Simulation summary

crystal  case  method  net spin on all the C atoms [electrons]  net spin on all the F atoms [electrons]  net spin on all the Mg atoms [electrons]  net spin on all the Si atoms [electrons]
4H-carborundum  complex of a Mg-on-Si substitution and F at an interstitial site (Mg_Si–Fᵢ), 4H phase, +1 charge state, spin-1 state, on the Si k site, near-Cs symmetry  PBEsol on HSE06 geometries  1.74  0.04  0.08  0.14